| Crystal | Space group | System | Functional | Remark | Highest Γ-point phonon frequency [1/cm] |
|---|---|---|---|---|---|
| ordered In0.5Al0.5P | P-4m2 | at 0.5 GPa | HSE06 | without LO-TO splitting | 438 |
| ordered Mg0.75Zn0.25S | R-3m | on the lattice of Mg3ZnSe4 | GGA-PBEsol | without LO-TO splitting | 327 |
| In2GaTeSe2 | P3m1 | +1.6% uniaxial strain along [11-20], other dimensions held | r2SCAN+D3(BJ) | without LO-TO splitting | 256 |
| AgPSe | Pnma | - | PET-MAD-S 1.6 (machine-learned potential) | without LO-TO splitting | 405 |
| γ''-NbNi3 | - | +2% uniaxial strain along [001], other dimensions held | HSE06 | without LO-TO splitting | 247 |
| magnesium methanide (Mg2C) | Fm-3m | +3% biaxial strain in the (001) plane | SevenNet-0+D3(BJ) (machine-learned potential) | without LO-TO splitting | 478 |
| vanadium(IV) telluride (VTe2) | P-3m1 | - | r2SCAN+D3(BJ) | doubtful: the cells may be in different spin or electronic states, so their differences needn't come from the stated change; without LO-TO splitting | 264 |
| MgIrP | P-6m2 | - | optB88-vdW | without LO-TO splitting | 397 |
| SrNi2Ga3 | P6/mmm | - | PET-OMat-S (machine-learned potential) | without LO-TO splitting | 228 |
| Ga3Al3P2Sb4 | P3m1 | - | GGA-PBEsol | without LO-TO splitting | 412 |
| MgGa2Se3Te | P1 | +0.75% uniaxial strain along [010] | r²SCAN | without LO-TO splitting | 276 |
| Cd2GeTe4 | I-4 | - | r²SCAN | without LO-TO splitting | 232 |